crystal  system  functional  remark  result
gas-phase dissociation Si(NH2)(OMe)2⁻ → Si(OMe)2 + NH2⁻  -  ωB97M-V//ωB97X-D3(BJ)  not checked against measurements  dissociation energy (T = 0 K) 2.95 eV
Si-N bond breaking by H2O (H$_3$PO$_4$-assisted, aqueous, Si3N4 cluster model Si(NH$_2$)$_3$-NHSiF$_3$)  3 added explicit waters, c(etchant) = 1 mol/L, along the associative path  LC-ωPBE-D3(BJ)/SMD//B3LYP-D4  this method missed its lab check; in ωB97M-V/SMD it lies below a neighboring minimum, so is no barrier from that side  Gibbs energy ΔG of transition state 2 (transfer of hydrogen) relative to the infinitely separated reactants at 25 °C -19.0 kJ/mol; Gibbs free energy of TS3 (2 H transfers) relative to the separated reactants at 25 °C -19.9 kJ/mol; ΔG$_{TS4}$ relative to the sum of the isolated reactants (H transfer, T = 25 °C) -12.1 kJ/mol; Gibbs energy change from the isolated reactants to the fifth transition state (H transfer) at 25 °C -13.4 kJ/mol
monolayer MoS2 on a polar monolayer of α-In2Se3-type Al2Se3  2×2 on √3×√3 cells, rotated by 30°, the polar layer strained to fit, the polar layer's dipole away from MoS2, which lies on its sixfold side  r²SCAN+rVV10  not checked against measurements  valence band maximum relative to the vacuum above (at Γ in the supercell's folded zone) -6.117 eV; VBM weight on layer 1 from the bottom 4 %; VBM weight on layer 2 from the bottom 96 %; conduction band minimum relative to the vacuum above (at M in the supercell's folded zone) -4.883 eV; contribution of layer 1 from the bottom to the conduction band minimum 98 %; contribution of layer 2 from the bottom to the conduction band minimum 2 %
gas-phase ion-pair dissociation e⁻ + SnOCl → SnO⁺ + Cl⁻ + e⁻  -  B2GP-PLYP-D3(BJ)//ωB97X-D3(BJ)  not checked against measurements  thermochemical threshold E$_{th}$(0 K) 7.90 eV
an adlayer of atomic C on Sc/Si-terminated ScSi(010) (axes c < a < b)  1.16 nm² cell  r²SCAN+rVV10//rev-vdW-DF2  not checked against measurements; the surface itself rearranges  E$_f$ per adsorbate at 12.0 nm⁻² (average, referenced to CH$_4$(g) and H$_2$(g)) 2.20 eV
cluster of 3 Pt atoms on the clean Ta termination of θ-TaN(0001)  best structure from the search, no reaction with the substrate  r²SCAN+rVV10  this method missed its lab check; the program warned about an electronic state; the slab's magnetism may be an artefact  energy per atom to break the cluster up completely into isolated adatoms on the surface -0.01 eV; E$_{detach}$ (one atom to an isolated adatom) 0.08 eV; energy per metal atom referenced to the bulk phase of the metal -1.38 eV; E$_b$/n relative to isolated gas-phase atoms (positive = bound) 7.49 eV
gaseous TeMeBr  name: bromo(methyl)tellurium  ωB97M-V without VV10//ωB97X-D3(BJ)  not checked against measurements  mean static electronic polarisability 11.4 Å3
OH-covered Cu$_2$O(100) (5.6 bridging OH per nm²), a model for native Cu oxide  reaction Hf(NMe2)4 → Hf(NMe2)3* + NMe2* (Hf(NMe2)4 = tetrakis(dimethylamido)hafnium) at a full inhibitor layer of 3-hexyne (bound by hexyne + H* → C6H11*; 2.8 per nm²), less one molecule per cell,, in-plane cell area 1.43 nm², pressure of the gas 10 Pa  transition-state theory on rev-vdW-DF2//r²SCAN+rVV10  not checked against measurements; a product has no bond to the surface, and might desorb; an unconfirmed saddle; the product can fall back, so it assumes a further step that takes 1 s; with estimated vibrations  log10 of the net rate per site in s⁻¹ at 150 °C, for this reaction in the absence of competing ones -13.3; log10 of the net rate per site in s⁻¹ at 250 °C, for this reaction in the absence of competing ones -14.3; log10 of the net rate per site in s⁻¹ at 350 °C, for this reaction in the absence of competing ones -15.2
cubic diindium trioxide  (V$_\text{In}$ + F$_\text{O}$) complex, charge -1, spin 1/2, on the In site with 6 O at a mean 2.19 Å, about C1 symmetry, nucleus: In with 6 O at 2.05 to 2.28 Å, 2.28 Å from the atom with the most spin  r²SCAN on HSE06 geometries  this charge is never the stable one; the sign means little, as η is near 1  ¹¹⁵In nuclear quadrupole coupling constant -186 MHz
the gas-phase dissociation PhCOOH → C7H5O (SMILES O=[C]c1ccccc1) + OH  parent molecule: benzoic acid  CCSD(T)//ωB97X-D3(BJ)  not checked against measurements  bond dissociation energy D_0 4.65 eV
amorphous InGaZnO$_4$ with a low mass density of 4.75 g cm⁻³  O atom (neighbours Zn at 1.83 Å (which has 3 O), Zn at 1.94 Å (4 O), In at 2.03 Å (5 O)), defect-free, melt-quenched sample 2, broadened by 1 eV, energy scale aligned to the experimental peak of ZnO  LAK with a full core hole on r²SCAN geometries  such values missed their lab check; a learned potential made the glass  O K-edge XANES onset energy at σ = 0.25 Mb 531.16 eV; O K-edge XAS centroid (528–548 eV) 538.44 eV; O K-edge XANES peak energy (peak 1 of 2) 533.6 eV; energy of the 2nd of 2 peaks in the O K-edge XANES 537.0 eV
amorphous Al2O3 with 7.2 OH per nm²  bis(ethylbenzene)molybdenum adsorbed on a full inhibitor layer of (dimethylamino)trimethylsilane (bound by SiMe3(NMe2) + H* → SiC3H9* + C2H7N; 2.7 per nm²), 1.11 nm² cell  optB88-vdW//r²SCAN+rVV10  not checked against measurements; crowded by its periodic images; one patch of a glass that a learned potential made; the slab has a lower form  E$_{ads}$ of the molecule (negative = bound) -1.16 eV
a-SiCN:H (39 at.% H, Si$_{36}$N$_{22}$C$_{28}$H$_{54}$)  one N2 molecule, guest in the most stable position of one cell, its centre 2.75 Å from the nearest atom of the empty glass, nearest guest–host pair N–H at 2.65 Å  rev-vdW-DF2 on r²SCAN+rVV10 geometries  not checked against measurements; the glass is a bond-switching model  insertion energy (from the gas phase, negative when bound) -0.24 eV
alpha-gallium mononitride  K$_\text{Ga}$ center  r²SCAN with HSE06 band edges  the host's gap may be too narrow  charge-state transition level (+1/0) referenced to the VBM 0.88 eV; charge-state transition level (+1/0) under the CBM 2.33 eV
α-trisilicon tetranitride  Ce$_\text{Si}$ center, 6c site, 4-fold coordinated by nitrogen, average site–N distance 1.74 Å  DD-RSH-CAM  less sure for a partly filled d or f shell; not checked against measurements  charge-state transition level (0/-1) referenced to the VBM 3.86 eV; charge-state transition level (0/-1) under the CBM 3.39 eV; charge-state transition level (-1/-2) referenced to the VBM 6.16 eV; charge-state transition level (-1/-2) under the CBM 1.09 eV
As-for-S substitution in a freestanding 2H-phase MoS$_2$ monolayer  -  rev-vdW-DF2  such values missed their lab check  charge-state transition level (+1/0) referenced to the VBM -0.26 eV; charge-state transition level (+1/0) under the CBM 1.99 eV; (+1/0) transition level referenced to vacuum -6.42 eV; charge-state transition level (0/-1) referenced to the VBM 0.53 eV; charge-state transition level (0/-1) under the CBM 1.20 eV; (0/-1) transition level referenced to vacuum -5.63 eV